Calculated properties

monoclinic KSbS2(110) (C2/c, No. 15), terminated by K over S | r²SCAN+rVV10 | E_surf 0.27 J/m^2
HoPd2Ge2 (I4/mmm), (101) surface, ending in half a plane of Ho over Pd | r2SCAN | work function 3.72 eV